A free-standing 0.71 nm thick (001) film of TiSi₂ in Cmcm (4 atomic layers) was studied in DFT (r2SCAN) (remark: this method missed its lab check on elements' work functions), where its work function Φ equals 4.51 eV. F-covered Ag(111) at a coverage of 27.8 F atoms/nm², starting from the clean surface (0.86 nm² cell) was studied in r²SCAN+rVV10 (remark: a rebuilt layer, which a real surface needn't reach; this method missed its lab check on level shifts), where its WF equals 5.79 eV and its ΔΦ relative to the unmodified surface equals 1.28 eV.